* W-Mo-Al compound WMoAl₂ (space group Cmmm, orthorhombic): OFR2 mean atomic volume 15 Å³/atom
* AgCuCdGeS₄ (space group I-4, tetragonal): LDA formation energy per atom -0.5 eV per atom
* Y₂Sc₂Sn₂N (yttrium scandium tin nitride) (space group I4/mmm, tetragonal): r²SCAN calculated density 5.532 g cm⁻³, mean nearest-neighbour distance 2.562 Å, a 4.440 Å, lattice parameter c 15.81 Å, average Sn-site bond length (9 nearest neighbors) 3.139 Å
* Sc₃GeO (space group Pm-3m, cubic): GGA-PBEsol lowest ω_opt(Γ) (< 0 if imaginary) 134.7 cm-1
* BeCdSi2P4 (space group I-4): PET-OMat-S (machine-learned potential) Hill shear modulus 49.98 GPa, Young's modulus E in the Hill approximation 124.7 GPa, C11 130.5 GPa, C12 57.09 GPa, C13 59.94 GPa, C33 125.9 GPa
* Ga₅P₂Sb₃ (space group R3m, rhombohedral): r2SCAN+rVV10 mean atomic volume 25 Å³/atom
* Y3GaN (space group Pm-3m), -0.8% uniaxial strain along [001]: GGA-PBEsol 300 K lattice-scattering resistivity in the basal plane 25.13 μΩ cm, phonon-limited resistivity along the c axis at 300 K 25.07 μΩ cm, electron-phonon coupling parameter 0.229, electron mean free path λ (300 K) 9.313 nm
* BeZn₄S₄Se (space group R3m, rhombohedral): r²SCAN (remark: without LO-TO splitting) highest Γ-point phonon frequency 587 cm-1
* graphite (carbon) (space group P6₃/mmc, hexagonal), -1% uniaxial strain parallel to [1-100]: r2SCAN+rVV10 lowest ω_opt(Γ) (< 0 if imaginary) 47.11 cm-1
* PtIn2 (space group Fm-3m): WC+SOC electronic DOS in a window of about ±0.2 eV centered on the Fermi energy 0.388 states/eV per atom, avg. Fermi velocity vF 10.86 10⁵ m/s
* HgHfPd (space group P4/nmm): SevenNet-l3i5 (machine-learned potential) (remark: without LO-TO splitting) highest Γ-point phonon frequency 157 cm-1
* Zr₃C (zirconium carbide) (space group C2/m, monoclinic): MACE-MPA-0 (machine-learned potential) mean atomic volume 19 Å³/atom
* GaAlO₂ (gallium aluminum oxide) (space group R-3m, rhombohedral), +2.4% uniaxial strain parallel to [1-100]: r²SCAN mean atomic volume 10 Å³/atom
* VSn₂Se₆ (vanadium tin selenide) (space group R-3, rhombohedral): HSE06+D3(BJ) (remark: not the ground state; doubtful) formation energy per atom -0.4 eV per atom
* Fe4Pd5 (space group I4/mmm): EAM (force field) mean atomic volume 13 Å³/atom
* Y₃As₂Bi (space group P-3m1, trigonal), (0001)-plane biaxial strain: +1.6%: PET-OMat-S (machine-learned potential) lowest ω_opt(Γ) (< 0 if imaginary) 76.92 cm-1